First-principles data

* Al2ZrZn3Ir6 (space group Immm): r²SCAN (remark: without LO-TO splitting) highest phonon wavenumber at q = 0 (without LO–TO splitting) 327 cm-1